DFT results

Crystal  Space group  System  Theory  Remark  Residual resistivity in the dilute limit [μΩ cm per at.%]
cobalt disilicide (CoSi2)  Fm-3m, #225  Ta interstitial defect next to a Co vacancy, in a hole beside the vacant site  RPBE + defect scattering theory  not checked against measurements; probably only metastable against splitting into two defects  18.8